Simulation summary

When the reaction 1/2 S2(g) → S(surface) on initially clean Al(110) after adsorption of 1.1 S atoms per nm² (surface unit cell of 0.90 nm²) is calculated with r2SCAN+rVV10 (remark: this method missed its lab check), the average ΔE of reaction over the coverage range from zero to the present coverage is -2.63 eV.